| compound | space group | case | method | remark | substitution energy [eV] |
|---|---|---|---|---|---|
| N3Sc2Y | C2/m | substitutional sulfur on the nitrogen site (site 1 of 2), 1 of 15 replaced | PBE | doubtful | 0.30 |